[BEEF-vdW] monoclinic PtPd2Zn6 (space group C2/m), biaxially strained by -2.25% in the (001) plane: density of states within about 0.2 eV of the Fermi level = 0.263 states/eV per atom
[PET-OMat-S (machine-learned potential)] rhombohedral MgZr2Pt4Zn (space group R-3m): formation energy = -0.91 eV per atom
[GGA-PBEsol] Ga3Al2AsNP3 (space group C2221), +1.5% biaxial strain in the (001) plane: calculated band gap = 0.95 eV
[GGA-PBEsol] monoclinic SrTaH7 (space group P21/m), at 3 GPa: hole mass (harmonic mean over directions) = 0.659 m_e
[HSE] tetragonal Y2AuZn3 (space group P4mm): volume = 20.5 Å³ per atom
[GGA-PBEsol] orthorhombic MoWIr2Co4 (space group Amm2): lattice constant a = 4.140 Å, lattice constant b = 5.264 Å, lattice constant c = 9.065 Å, density = 15.13 g/cm³, mean distance to the nearest neighbour = 2.539 Å
[r2SCAN+D3(BJ)-ATM] monoclinic C6H14N2 (space group P21/c), biaxially strained by +1.5% in the (001) plane: calculated band gap = 4.88 eV
[mBEEF] orthorhombic MnCoB2 (space group Pmc21): density of states within about 0.2 eV of the Fermi level = 0.361 states/eV per atom, spin polarisation near the Fermi level = -54.52 %, largest spin moment on one atom = 2.216 μB
[LDA] Si2CGe (space group C2/m): mean Fermi velocity = 7.174 10⁵ m/s
[r²SCAN] triclinic InGa4AsPSb3 (space group P1): formation energy = -0.27 eV per atom
[r²SCAN] orthorhombic Sn3Si3C4Ge2 (space group Pmm2): formation energy = 0.29 eV per atom
[AM05] tetragonal LaMnTiSn2 (space group I-4m2) (remark: doubtful: it includes the strain energy of another functional's geometry): formation energy = -0.30 eV per atom
[mTASK] cotunnite HfO2, biaxially strained by -3% in the (001) plane: mean electron effective mass = 0.88 electron masses
[HSE06@PBE] perovskite LaLuO3 (remark: doubtful: a single step from semilocal orbitals may not be sound here): calculated band gap = 7.50 eV [experiment: optical gap 5.6 eV (perovskite)]
[LDA] rhombohedral RbCrSe2 (space group R-3m), up-up-down-down antiferromagnetic order: largest spin moment on one atom = 2.852 μB, energy relative to the parallel start = 60.33 meV per Cr atom
[GGA-PBEsol] cubic CoFeAs (space group F-43m): net magnetic moment = 0.39 μB per atom